First-principles data

formula, symmetry, system, method, a-axis κ_ph within one 100 nm crystallite [W m-1 K-1], b-axis lattice thermal conductivity of a single 100 nm grain [W m-1 K-1], lattice thermal conductivity κ_L of an individual 100 nm crystallite along the c axis [W m-1 K-1]
CoIn2GeO6, "R3, #146", at 300 K, r2SCAN+U, 5.4, 5.4, 4.9